DFT results

* AlN, point defect Na_Al, charge 0, spin 1, about Cs symmetry, nucleus: N with 3 Al at 1.88 to 1.91 Å and 1 Na at 2.21 Å, with the most spin, mean of 2 alike: DD-PBE0 on HSE06 geometries ¹⁴N isotropic hyperfine coupling constant 9.85 MHz, ¹⁴N anisotropic hyperfine constant b (A∥ = a + 2b) 17.9 MHz, ¹⁴N NQCC 5.33 MHz, Voronoi atomic spin population ρ 0.757 electrons
* cubic BN, C_N-C_B complex, charge +1, spin 1/2, about Cs symmetry, nucleus: N with 4 B at 1.55 to 1.59 Å, 2.52 Å from the atom with the most spin, mean of 2 alike: DD-PBE0 on HSE06 geometries ¹⁴N isotropic hyperfine coupling constant 5.19 MHz, ¹⁴N anisotropic hyperfine constant b (A∥ = a + 2b) 3.59 MHz, ¹⁴N NQCC 0.44 MHz, Voronoi atomic spin population ρ 0.056 electrons
* GaN, V_Ga-Mn_Ga complex, charge +2, spin 5/2, about Cs symmetry, nucleus: N with 3 Ga at 1.93 to 1.94 Å, 5.13 Å from the atom with the most spin: PBEsol on HSE06 geometries (remark: a state with opposed spins is lower; the ground state is unsure; not a gapped ground state in this method) ¹⁴N isotropic hyperfine coupling constant 4.83 MHz, ¹⁴N anisotropic hyperfine constant b (A∥ = a + 2b) 6.26 MHz, ¹⁴N NQCC 2.98 MHz, Voronoi atomic spin population ρ 0.717 electrons